First-principles data

Within r2SCAN+rVV10, Ba2Eu2ON2 (space group I4/mmm) is found to have a ρ of 7.04 g/cm^3, a signed distance to the hull of all other phases (positive above) of 406 meV atom⁻¹, an atomization energy per atom of 4.25 eV atom⁻¹ and a DOS at EF of 0.62 per eV per atom.